Calculated properties

When Al on In's site in InAl4Sb5 (Imm2) (in the growth that favours it most) is calculated with r²SCAN+rVV10 with HSE06 band edges, the formation energy E_f of the defect with charge 0 for a Fermi level at the top of the valence band is 0.00 eV.

We ran r²SCAN+rVV10 with HSE06 band edges on the Br_{Se} defect in 2H-molybdenum diselenide (P6₃/mmc, no. 194) (in the growth that favours it most) and found that its formation energy E_f of the defect with charge +1 for a Fermi level at the top of the valence band is 0.41 eV, its formation energy E_f of the defect with charge 0 for a Fermi level at the top of the valence band is 1.44 eV and its formation energy E_f of the defect with charge -1 for a Fermi level at the top of the valence band is 2.75 eV.